InAg7 [Fm-3m, No. 225], aluminum dopant on an indium site, site fraction 1/4 by PET-OMAD-S (machine-learned potential) -> substitution energy -0.15 eV